Al₃Ni₂ (space group Cmmm); GGA-PBEsol; crystal density 4.915 g/cm³; average nearest-neighbour interatomic distance 2.461 angstrom; a 4.058 angstrom; unit-cell edge length b 11.94 angstrom; lattice parameter c 2.766 angstrom; average first-shell bond length around the Al site 2.777 angstrom; vs measured: Al3Ni2 (P-3m1): density 4.9 g/cm³
ZrPtSe₂Te₂ (space group P3m1); optB88-vdW (remark: doubtful: it includes the strain energy of another functional's geometry); formation energy -0.74 eV/atom
RbBeBr₃ (space group Cmc2₁); r2SCAN-L; electron effective mass m* 0.38 m_e
Cs2HgGeSe4 (space group I-42m), -2.4% uniaxial strain along [110]; LDA; cell volume per atom 29.6 Å³ per atom